HSE06 run on RuNiCaP2 in I-4m2 finished: calculated bandgap = 0.00 eV